Calculated properties

At the RPBE//rev-vdW-DF2 level, the surface reaction CH3NC(CH3)NCH2(ads) + O(ads) → CH3NC(CH3)NCH(ads) + OH(ads) on Ru(10-11) (remark: not checked against measurements) shows a reaction energy (each species adsorbed separately) of 0.06 eV. At the optB88-vdW//rev-vdW-DF2 level, the reaction cyclo[CH(Si)CHCHCHCH]* → (Cp)* + Si* on Si-terminated hexagonal MoSi2(10-11) (remark: not checked against measurements) shows a reaction energy (each species adsorbed separately) of 0.61 eV. According to r2SCAN+rVV10, the reaction HBpin → B(pin)* + H* (HBpin = pinacolborane) on clean Mo(110) (simulation cell cross-section 1.12 nm²) (remark: not checked against measurements) has a reaction energy (from the separated reactants to the adsorbed products) of -2.34 eV. At the optB88-vdW//rev-vdW-DF2 level, the decomposition of chemisorbed or physisorbed CH3 to surface-bound CH2 and H on N/Ti-terminated TiN(100) (remark: not checked against measurements) shows a reaction energy (each species adsorbed separately) of 1.57 eV. At the RPBE//rev-vdW-DF2 level, the reaction SiH3SiHSiH3* → SiH3SiH* + SiH3* on Si-terminated C49-TiSi2(021) (axes a < c < b) (remark: not checked against measurements) shows a reaction energy (each species adsorbed separately) of -0.40 eV. According to r2SCAN+rVV10//rev-vdW-DF2, Al(CH3)2Cl(ads) → Al(CH3)2(ads) + Cl(ads) on Al-terminated Al3Ta(110) (remark: this method puts whole depositions too far uphill) has a reaction energy (each species adsorbed separately) of 0.54 eV. According to rev-vdW-DF2//r2SCAN+rVV10, the reaction Ru(chd)(CO)3 → Ru(chd)(CO)2* + CO (Ru(chd)(CO)3 = tricarbonyl(1,3-cyclohexadiene)ruthenium) on beta-Si3N4 (0001) with 6.0 OH and 6.0 NH groups per nm² (simulation cell cross-section 1.50 nm²) (remark: not checked against measurements; the slab has a lower form) has a reaction energy (from the separated reactants to the adsorbed products) of 0.90 eV, a reaction energy (from the separated reactants to the separated products) of 1.01 eV and a desorption energy of the gaseous product of 0.12 eV. At the rev-vdW-DF2//r2SCAN+rVV10 level, the reaction RuCpEt(CO)2 → Ru(C5H5)Et(CO)* + CO (RuCpEt(CO)2 = dicarbonyl(cyclopentadienyl)(ethyl)ruthenium) at a full inhibitor layer of (dimethylamino)trimethylsilane (bound by SiMe3(NMe2) + H* → SiC3H9* + C2H7N; 0.7 per nm²) on methyl-functionalized amorphous SiO2 (model of SiOCH) with 2.8 Si-CH3/nm² and 1.4 OH/nm² (simulation cell cross-section 1.45 nm²) (remark: not checked against measurements; one patch of a glass that a learned potential made; the slab may have a lower form) shows a reaction energy (from the separated reactants to the adsorbed products) of 1.60 eV. According to rev-vdW-DF2, the elementary step SiF* + H* → HF* + Si* on CoSi2(111) with Si termination (remark: not checked against measurements) has a reaction energy (each species adsorbed separately) of 1.58 eV. At the optB88-vdW//rev-vdW-DF2 level, the reaction CH2NH* → CH2N* + H* on Ni(111) (remark: not checked against measurements) shows a reaction energy (each species adsorbed separately) of -0.54 eV. At the optB88-vdW//rev-vdW-DF2 level, dissociation of adsorbed SiClF2 into adsorbed SiClF and an adsorbed F atom on Si-terminated PtSi(011) (axes b < a < c) (remark: not checked against measurements) shows a reaction energy (each species adsorbed separately) of -0.15 eV. According to optB88-vdW//r2SCAN+rVV10, the reaction RuCpEt(CO)2 → Ru(C5H5)Et(CO)* + CO* (RuCpEt(CO)2 = dicarbonyl(cyclopentadienyl)(ethyl)ruthenium) on clean Cu(111) (simulation cell cross-section 0.88 nm²) (remark: not checked against measurements) has a reaction energy (from the separated reactants to the adsorbed products) of -0.62 eV. At the optB88-vdW//rev-vdW-DF2 level, the surface reaction CH3C(C)NH2_ads → CH3C(C)NH_ads + H_ads on single-crystal Rh(111) (remark: not checked against measurements) shows a reaction energy (each species adsorbed separately) of 0.18 eV. According to r2SCAN+rVV10//rev-vdW-DF2, the surface reaction NH2NH_ads → NH2N_ads + H_ads on single-crystal W(110) (remark: not checked against measurements) has a reaction energy (each species adsorbed separately) of -0.81 eV. At the RPBE//rev-vdW-DF2 level, the reaction Ta(NH)Cl2* → Ta(NH)Cl* + Cl* on N-terminated ε-TaN(10-11) (remark: this method puts whole depositions too far uphill) shows a reaction energy (each species adsorbed separately) of -0.25 eV. According to RPBE//rev-vdW-DF2, the reaction Al(N(CH3)2)I* → Al(N(CH3)2)* + I* on Al/Sc-terminated Al3Sc(111) (remark: this method puts whole depositions too far uphill) has a reaction energy (each species adsorbed separately) of -0.14 eV. According to r2SCAN on r2SCAN+rVV10 geometries, the reaction Al-O + HF → Al-F + H-O of one molecule with one Al-O bond in vitreous HfAl2O5 (single site chosen for a low-energy product: bond length 1.88 Å, Al under attack bound to 6 O, departing O bound to 3 Al with angles of 89° and 120° to that bond) (remark: the same calculation in r2SCAN+rVV10 missed its lab check on reaction energies; a learned potential made the glass; other bonds change too; the search is unsure in glasses with a metal; the molecule falls apart with no barrier; includes a lasting rearrangement of the glass) has a reaction energy (from the free gas and the empty glass, negative if favourable) of -1.51 eV. According to RPBE//rev-vdW-DF2, the elementary step CCHCHCCCO* + * → CCHCHCC* + CO* on Ir(211) (remark: not checked against measurements) has a reaction energy (each species adsorbed separately) of -1.74 eV. At the r2SCAN+rVV10//rev-vdW-DF2 level, the elementary step CH3CH* + * → CH3* + CH* on Co(0001) (remark: not checked against measurements) shows a reaction energy (each species adsorbed separately) of -0.08 eV. According to r2SCAN+rVV10, the etch step *NbCl2 + *Cl → NbCl3(g) (the Nb is an adatom, and takes Cl from the terrace) on Nb(110) with 0.8 Cl per nm² on its terrace (1.23 nm² cell) (remark: not checked against measurements) has a reaction energy (to the adsorbed products, before desorption) of 0.60 eV and a reaction energy (to the adsorbed product in its lowest form found) of 0.40 eV. According to RPBE//rev-vdW-DF2, the decomposition of chemisorbed or physisorbed CH2CCCHCHC to surface-bound CHCCCHCHC and H on Al/Ir-terminated IrAl(110) (remark: not checked against measurements) has a reaction energy (each species adsorbed separately) of 0.24 eV. According to rev-vdW-DF2//r2SCAN+rVV10, the reaction O-H* + SiMe2(NMe2)2 → O-SiMe2(NMe2)* + HNMe2 (SiMe2(NMe2)2 = bis(dimethylamino)dimethylsilane) on amorphous Ta2O5 with 4.7 OH/nm² (simulation cell cross-section 1.27 nm²) (remark: not checked against measurements; one patch of a glass that a learned potential made; the slab has a lower form) has a reaction energy (from the separated reactants to the adsorbed products) of -1.82 eV, a reaction energy (from the separated reactants to the separated products) of -1.18 eV, a reaction energy (from the separated reactants to the separated products, with the surface annealed) of -1.59 eV and a desorption energy of the gaseous product of 0.64 eV. At the r2SCAN+rVV10//rev-vdW-DF2 level, CH3N_ad → CH3_ad + N_ad on δ-Ni2Si (100) (Ni-terminated, axes b < a < c) (remark: not checked against measurements) shows a reaction energy (each species adsorbed separately) of 0.19 eV.